| formula | system | method | remark | result |
|---|---|---|---|---|
| clean m-HfO<sub>2</sub>(001) | surface Hf atom (bonded to 5 O, and to F of the adsorbate; 0.9 Å below the adsorbate-free surface's top heavy atom; Hf-O 1.92 to 2.41 Å, Hf-adsorbate F 2.08 Å) beside reacted hexafluorobutadiene (split into C4F4 (on Hf and O) and 2 × F (on Hf)), adsorbed at a surface density of 0.95 × 10¹⁴ per cm² | PBEsol ΔSCF on r2SCAN+rVV10 geometries | its lab check passed, but had no case like this; the surface is metastable, as it has a lower form; its calibration, in a metal, may not carry over; other products may be lower; less sure for a transition metal in a compound | Hf 4f7/2 BE (vs. E<sub>vac</sub> of the adsorbate-free surface, one-point calibration to experiment) 22.09 eV |
| α-cristobalite SiO2(101) with 4.9 single silanols per nm² | reaction O-SnMe3* + H2O → O-SnMe2(OH)* + CH4 (co-reactant's ligand exchange; following O-H* + SnMe4 → O-SnMe3* + CH4; the grafted Sn is bonded to one O of the surface), 1.63 nm² cell | r2SCAN+rVV10 | charges from the smooth valence density | Bader atomic charge on the reacting Sn centre at the saddle point 1.92 e; Bader atomic charge on the reacting C centre at the saddle point -0.41 e; Bader atomic charge on the reacting O centre at the saddle point -1.33 e; Bader atomic charge on the reacting H centre at the saddle point 0.50 e |